Computed values

3C-silicon carbide, P$_{\mathrm{C}}$ center, sublattice concentration 1/27 | PBEsol | substitutional energy 2.0 eV